Computed values

crystal  theory  remark  E$_b$ of the adatom relative to the free atom (negative = bound) [eV]
Os adatom on Au(100)  RPBE  the same calculation in r2SCAN+rVV10 missed its lab check on metal adatoms; the adatom is metastable, as it's lower once it enters or rearranges the surface  -3.710
a single Al adatom on Cu(100) under 3% of biaxial compression  DFT (PBEsol)  the same calculation in r2SCAN+rVV10 missed its lab check on metal adatoms  -3.731
Cl adatom on Mo(211)  RPBE  not checked against measurements  -4.245
Zr adatom on Rh(111)  r²SCAN+rVV10  this method missed its lab check on metal adatoms; the slab's magnetism may be an artefact  -7.479